Computed values

## cubic PrB6(111)/palmierite-type Ba3P2O8(0001) interface
r2SCAN+rVV10 results
closest atomic contact across the interface: 2.64 Å
interface dipole: 2.55 eV